| Compound | Space group | Case | Functional | Remark | Result |
|---|---|---|---|---|---|
| PtCu2Al3 | #123 | - | EAM (force field) | without LO-TO splitting | highest zone-center phonon 288 cm⁻¹ |
| Al8As7Sb | Pm | -2.4% uniaxial strain along [010] | GGA-PBEsol | - | electron effective mass 0.29 electron masses |
| BaSrTi2O6 | R3m | +1.5% biaxial strain in the (0001) plane, other dimensions held | rigid-ion Morse (force field) | doubtful | energy relative to the unstrained cell 6.984 meV/atom; mean in-plane stress, positive in tension 5.769 GPa |
| InSc3O6 | #146 | - | GGA-PBE | - | density 4.670 g/cm³; mean distance to the nearest neighbour 2.087 Å; lattice constant a 5.418 Å; lattice constant c 14.51 Å; mean distance from the Sc site to its 6 nearest neighbours 2.148 Å |